Computed values

Crystal, Space group, System, Functional, Seebeck coefficient at 900 K (doping 1e+18 per cm³) [μV/K], Seebeck coefficient at 900 K (doping 1e+19 per cm³) [μV/K], Seebeck coefficient at 900 K (doping 1e+20 per cm³) [μV/K], Seebeck coefficient at 900 K (doping 1e+21 per cm³) [μV/K]
Ba3Hf2Se7, I4/mmm, holes, HSE06 + spin-orbit coupling, 221, 522, 338, 175
orthorhombic GeO, #31, hole transport, r²SCAN + spin-orbit coupling, 622, 428, 237, 84
OsSi2, C2/m, electrons, HSE06 + spin-orbit coupling, 58, 32, -142, -91
CuAu-ordered Ga0.5Al0.5As, -, hole transport, r²SCAN + spin-orbit coupling, 659, 462, 272, 121